Calculated properties

formula, functional, h_I above the clean-surface top atomic plane [Å], off-centre displacement of the iodine atom [Å], shortest I–Mo distance [Å], shortest I–Si distance [Å], I Bader charge [e], maximum host-atom displacement [Å]
I in place of one Si atom 2.3 Å below the Mo/Si-terminated tetragonal MoSi2(110) surface, rev-vdW-DF2, -2.16, 0.11, 2.56, 2.75, -0.29, 0.48